DFT results

## AuCu2Sb (space group No. 216)
DFT-r2SCAN results
computed band gap: 0.00 eV

## InB5N6 (space group No. 189)
rev-vdW-DF2 results
computed band gap: 3.18 eV

## HfSSe (space group No. 156)
HSE06@PBE results
computed band gap: 1.34 eV

## Rb2BaZnF6 (space group P4/mmm)
HSE06@PBE results
computed band gap: 5.94 eV

## ordered CdS0.75Se0.25 (space group No. 6)
PBE0@PBE results
computed band gap: 2.62 eV

## Na2TaNbO6 (space group R3), +0.5% uniaxial strain along [0001]
HSE06@PBE results
computed band gap: 4.58 eV

## Al8O8TeSe3 (space group No. 12), at 7.5 gigapascals
DFT-PBE results
remark: doubtful: so small a gap may close between the k-points
computed band gap: 0.05 eV

## ordered Si0.5Ge0.5 (space group No. 156)
rSCAN results
remark: doubtful: the k-points may have missed a band edge, or a crossing of bands
computed band gap: 0.58 eV
measured: Si0.5Ge0.5 (alloy, amorphous): optical gap 1.43 eV (film, hydrogenated a-Si,Ge:H, about 50 at.% Ge, magnetron sputtered, Tauc plot)

## ZrCl4 (space group No. 13), uniaxial [100] strain of -3%
HSE06@PBE results
computed band gap: 5.23 eV

## cubic perovskite CoSrO3 (space group No. 221), -2.4% biaxial strain in (001), no Poisson relaxation
DFT-HSE06 results
computed band gap: 0.00 eV

## ordered Nb0.5Ta0.5W (space group No. 10), (001) in-plane biaxial strain of -0.8%
DFT-PBE results
computed band gap: 0.00 eV

## AlGaInAs3 (space group No. 44)
HSE06@PBE results
computed band gap: 1.21 eV

## InRbH4 (space group No. 119)
PBE+D3 results
computed band gap: 3.40 eV

## SrSnO2 (space group P4mm)
DFT (LDA) results
computed band gap: 1.24 eV

## Cd2Mg2SeTe3 (space group No. 8), uniaxial [001] strain of +0.8%
HSE06@PBE results
computed band gap: 1.94 eV

## SnPbCs2Br6 (space group No. 123), P4/mmm site ordering, fraction of unlike pairs = 67%
HSEsol results
computed band gap: 1.49 eV